DFT results

Q: What does PBEsol+U+V (U and V by linear response) give for γ-Fe2WO6 (element: Fe)?
A: The PBEsol+U+V band gap is 2.39 eV.

Q: What does PBEsol+U+V (U and V by linear response) give for Fe1 O5 Ti2 [Cmcm, No. 63] (element: Fe)?
A: The PBEsol+U+V band gap is 3.87 eV.